Calculated properties

an O vacancy near the interface of orthorhombic HfO$_{2}$(100) on amorphous SiO$_{2}$ (5.0 Å into the amorphous SiO2 from interface 1, total charge 0, reaction: Si-Si + a free H atom → Si• + H-Si, or a bridge of H) was studied in LC-ωPBE (remark: one path at one site in one model; an end point may not be fully relaxed; may include a change elsewhere in the stack; more than one step, with one saddle converged; not checked against measurements), where its relative energy of the transition state, referenced to the neutral site plus a free H atom equals 0.11 eV.